Computed values

- AuAgKCsCl6 (F-43m, cubic): r2SCAN meta-GGA D_calc 4.297 g cm⁻³, ⟨d_NN⟩ 2.749 Å, a 10.21 Å, average Au-site bond length (6 nearest neighbors) 2.527 Å